We ran DFT (PBE) on an isolated sheet of ZrS₂ (in-plane εxx = εyy = +3%) and found that its electron affinity is 5.87 eV.